When PbTiO₄ [Cmmm] (+1.2% biaxial strain in the (001) plane) is calculated with DFT (LDA), the lattice constant a is 6.820 Å, the lattice constant b is 6.843 Å, the lattice constant c is 3.104 Å, the density is 7.315 g/cm³, the mean distance to the nearest neighbour is 1.990 Å and the shortest distance from Ti to its first shell of neighbours is 1.956 Å.